- h-boron nitride, carbon substituting for boron paired with silicon substituting for boron, at the measured lattice, charge +1, spin 1/2, about C1 symmetry, nucleus: B with 3 N at 1.43 to 1.46 Å, 2.64 Å from the atom with the most spin: DD-PBE0 on HSE06 geometries isotropic ¹¹B hyperfine coupling a -1.77 MHz, axial ¹¹B hyperfine coupling b (A∥ = a + 2b) -0.67 MHz, quadrupole coupling eQVzz/h of ¹¹B 3.69 MHz, net spin on the atom (in its Voronoi cell) 0.006 electrons